DFT results

[SevenNet-l3i5 (machine-learned potential)] Ti6Co2NiPd3 [Cmmm]: energy of formation = -0.50 eV/atom
[LDA] Ba2CaNbO6 [C2/m] (remark: doubtful: it includes the strain energy of another functional's geometry): energy of formation = -3.23 eV/atom
[r2SCAN] SrCaYAgSe4 [P2/m]: energy of formation = -1.85 eV/atom
[r2SCAN+SOC] BaAuSn [Imm2] (remark: doubtful: it includes the strain energy of another functional's geometry): energy of formation = -0.81 eV/atom
[HSE06+D3(BJ)] V2MoSe6 [C2/m] (remark: doubtful: it includes the strain energy of another functional's geometry): energy of formation = -0.69 eV/atom
[HSE06] Sr4CaCdN2Bi2 [P4/mmm]: energy of formation = -0.82 eV/atom
[r2SCAN+SOC] ZrTaW4 [P63mc]: energy of formation = -0.01 eV/atom
[LDA] Rb3RhClF5 [Cm] (remark: doubtful: it includes the strain energy of another functional's geometry): energy of formation = -2.31 eV/atom
[PET-OMAD-S (machine-learned potential)] Ta3TiCu3 [P-6m2]: energy of formation = -0.01 eV/atom
[SevenNet-0 (machine-learned potential)] Sb2SSeTe [C2/m] (remark: doubtful: it includes the strain energy of another functional's geometry): energy of formation = -0.22 eV/atom
[r2SCAN] ordered In0.75Ga0.25Te0.25Se0.25S0.5 [Pm] (remark: doubtful: it relaxed to a cell whose proportions differ from the given one's by over 8%): energy of formation = -0.57 eV/atom
[r2SCAN] MnRuRh2Ga2 [Cm]: energy of formation = -0.58 eV/atom